Calculated properties

Task: estimate the PBE+D3(BJ) result for a two-dimensional (2D) nanosheet of In2Te3 (2L, θ = 180°, Te atop Te).
Answer: density of electronic states g(E) within roughly 0.2 eV on either side of the Fermi level 0.429 states/eV per atom and adhesion energy between the two layers 0.220 J/m²

Task: estimate the PBE+D3(BJ) result for a two-dimensional (2D) nanosheet of PtNiSe2 (2L, θ = 180°, Se atop Se).
Answer: density of electronic states g(E) within roughly 0.2 eV on either side of the Fermi level 0.513 states/eV per atom and adhesion energy between the two layers 0.691 J/m²